Crystal	Case	Method	Remark	Result
bare a-InGaZnO4 surface	surface Zn atom (bonded to 3 O, and to Cl of the adsorbate; 1.2 Å below the adsorbate-free surface's top heavy atom) beside intact adsorbed SiCl4, θ = 0.86 nm⁻²	HSE06 ΔSCF on r2SCAN+rVV10 geometries	its lab check passed, but had no case like this; one small patch, and a learned potential made the glass; its calibration, in a metal, may not carry over; at best metastable, as a reacted form is lower	binding energy E_b of the zinc 2p3/2 level with respect to the vacuum level of the surface without adsorbates (calibrated to one measured line) 1028.46 eV
clean (0001) facet of Ru	reaction [CH3O3S]* + Ru(tmm)(CO)3 → [CH3O3S]Ru(tmm)(CO)2* + CO (Ru(tmm)(CO)3 = tricarbonyl(trimethylenemethane)ruthenium) at a full inhibitor layer of methanesulfonic acid (bound by MeSO3H → CH3SO3* + ½ H2; 5.7 per nm²), 1.57 nm² of surface per supercell	r2SCAN+rVV10	an unconfirmed saddle	q_B(reacting O, TS) from Bader charge analysis -1.40 e; q_B(reacting Ru, TS) from Bader charge analysis 0.91 e; q_B(reacting C, TS) from Bader charge analysis 1.10 e
slab model of the orthorhombic Pca21 HfO2 (101) surface (free-standing, 12 cation layers)	polar c axis, 1 O²⁻ moved from the negative face to the positive face per 1×2 surface supercell of 73 Å²	r2SCAN on r2SCAN+rVV10 geometries	not checked against measurements	surface energy (mean of both faces) 1.91 J/m2; energy above the bulk monoclinic (P21/c) polymorph 423.0 meV per cation; E(parent bulk) − E(monoclinic P21/c bulk) 61.7 meV per cation; ΔE per added surface charge pair vs. the bare slab (ΔE < 0 is favorable) -2.944 eV; electron potential energy in vacuum outside the positive polar surface minus that outside the negative one 0.83 eV
gas-phase reaction Cu(hfac)(vtms) + H2O → Cu(OH)(vtms) + Hhfac	hfac: hexafluoroacetylacetonato, vtms: vinyltrimethylsilane	ωB97M-V//PBE0-D3(BJ)	not checked against measurements	enthalpy change of the reaction at 298 K 129.0 kJ mol⁻¹; reaction free energy at 298 K and 1 bar 114 kJ mol⁻¹; reaction free energy at 500 K and 1 bar 103 kJ mol⁻¹; reaction free energy at 700 K and 1 bar 91 kJ mol⁻¹
isolated neutral Be–B diatomic system	lowest state found, E_int/V_nn, with V_nn the nuclear repulsion energy	scalar-relativistic r2SCAN	not checked against measurements	screening function Φ(R = 0.6 Å) 0.0976; screening function Φ(R = 0.7 Å) 0.0770; screening function Φ(R = 0.8 Å) 0.0615; screening function Φ(R = 0.9 Å) 0.0480; screening function Φ(R = 1 Å) 0.0359; screening function Φ(R = 1.1 Å) 0.0241
SiMe3(OMe) adsorbed on α-quartz SiO2(0001) with 9.7 geminal silanols per nm²	coverage 0.70 per nm², intact	ωB97M-V//r2SCAN+rVV10	the same calculation in r2SCAN+rVV10 missed its lab check	adsorption energy, defined as E(adsorbate/surface) − E(surface) − E(free adsorbate) -0.65 eV
(0001)-oriented β-Si3N4 with surface concentrations of 6.0 × 10¹⁴ NH2/cm² and 6.0 × 10¹⁴ NH/cm²	surface N atom (bonded to 2 H and Si, and to Zn of the adsorbate; donating an H bond to N; level with the adsorbate-free surface's top heavy atom) beside the adsorbed product of the step N-H* + ZnEt2 → N-ZnEt* + C2H6, θ = 0.67 nm⁻²	r2SCAN+rVV10	the product may have lower forms	min. N-H bond distance 1.01 Å; largest bonded N–H distance 1.02 Å; bonded N–Si distance 1.75 Å; distance from surface N to the bonded Zn atom of the adsorbate 2.20 Å; r(H···N) as hydrogen-bond donor 2.16 Å
bond-breaking step H2O* → OH* + H* on fluorine-precovered molybdenum (110), 10.7 F nm⁻²	slab area 1.12 × 10⁻¹⁴ cm² per cell	harmonic transition-state theory on r2SCAN+rVV10//rev-vdW-DF2	the same calculation in rev-vdW-DF2 missed its lab check on clean surfaces' barriers; the layer has a lower arrangement that the search missed; the barrier may be too high, as the path starts above the reactants' lowest state; any barrier to entering the layer is left out	log10 γ (reaction probability per gas-phase collision with the surface, no blocking by the layer, 300 °C) -1.0
gaseous Ir(acac)(CO)2	name: (acetylacetonato)dicarbonyliridium	PBE0-D3(BJ)//ωB97X-D3(BJ)	not checked against measurements	ionization energy without geometry relaxation 8.20 eV; adiabatic ionization energy 8.03 eV; EA_v 0.31 eV; EA (adiabatic) 0.62 eV; vertical detachment energy (VDE) of the anion 0.85 eV
tetragonal (P42/nmc) Hf0.5Zr0.5O2 with Al on 6.25% of the cation sites and compensating vacancies on 1.56% of the O sites	clamped to the polar phase's (001) plane at -1% biaxial strain, in its own lowest orientation, one quasi-random Hf15Zr15Al2O63 cell	HSE06 on r2SCAN+rVV10 geometries	not checked against measurements	calculated electronic band gap (counting any defect levels) 5.72 eV
NbN/o-Hf0.5Zr0.5O2/NbN stack in short circuit ((001)-oriented Pca2_1 film, Nb-terminated (111) electrodes)	cation-ordered monodomain film of 8 cation layers, rocksalt NbN electrodes strained to the film lattice, sharp interfaces, P relative to cubic fluorite	RPBE on r2SCAN+rVV10 geometries	the same calculation in HSE06 missed its lab check; an electrode reconstructed; a band edge may be pinned at the Fermi level	electron barrier height for polarization directed away from the interface 0.84 eV; electron SBH at the interface on the head side of the polarization vector 0.29 eV; p-type Schottky barrier with polarisation pointing away from the interface 3.29 eV; hole injection barrier at the electrode to which the polarization points 3.85 eV
dissociation of FeCl2(CO) into FeCl(CO) and Cl in the gas phase	-	PBE0-D3(BJ)//ωB97X-D3(BJ)	not checked against measurements	bond cleavage energy at 0 K 3.52 eV